Simulation summary

Co$_{2}$Fe$_{0.75}$V$_{0.25}$Al (No. 225), disordered solid solution by DFT-r2SCAN => mean nearest-neighbour Co–Fe distance 2.46 Å, mean nearest-neighbour Co–V distance 2.45 Å
antiperovskite Sr$_{3}$BiN, bismuth vacancy defect (Vac$_{\mathrm{Bi}}$) by r2SCAN+rVV10 with HSE06 band edges (remark: further charges may be stable) => number of unpaired electrons in the +2 charge state 1, number of unpaired electrons in the +1 charge state 0.00
hexagonal Li$_{3}$P (No. 194), hole self-trapping by DFT-r2SCAN (remark: no self-trapped carrier was found) => polaron stabilization energy 0.00 eV
KCrP2S7 (C2), (001) surface, ending in half a plane of K over S, from the bulk band edges by DFT-HSE06 => ionisation energy 5.8 eV
MgHgTe$_{2}$ (No. 160), (10-14) slab, terminated by a half layer of MgHg over 2 Te, from the bulk band edges by DFT-HSE06 => ionisation energy 6.0 eV
Y2Au2Pb (P42/mnm), neutral Y vacancy, site 4f at 0.16 0.16 0, Y-rich by DFT-r2SCAN => defect formation enthalpy ΔH$_{f}$ 2.9 eV
MnTe2S6 (C2/m), (20-1) surface, ending in 2 S over S, from the bulk band edges by r2SCAN+rVV10 => EA 5.5 eV
MgHgSi$_{2}$As$_{4}$ (No. 82), (101) slab, terminated by a half layer of Hg over As, from the bulk band edges by DFT-r2SCAN => EA 4.0 eV
SrMgF$_{4}$ (No. 36), substitutional sulfur impurity at the fluorine site (S$_{\mathrm{F}}$), crystallographic site 4a located at 0, 0.08, 0.57 by r2SCAN with HSE06 band edges (remark: further charges may be stable) => number of unpaired electrons in the +3 charge state 0.00, number of unpaired electrons in the +1 charge state 0.00, number of unpaired electrons in the 0 charge state 1, number of unpaired electrons in the -1 charge state 0.00
Ag(AsF$_{6}$)F (No. 62), (001) slab, terminated by 2 F (out of AsF$_{2}$) over F, As (out of AsF$_{2}$) and F, from the bulk band edges by DFT-HSE06 => EA 8.2 eV
BiScRuO$_{6}$ (No. 163), (10-12) slab, terminated by 2 O over O by DFT-r2SCAN => work function φ 6.1 eV
Mg2ZnTe3 (Cc), (010) surface, ending in MgZnTe2 over MgTe, from the bulk band edges by DFT-HSE06 => ionisation energy 6.2 eV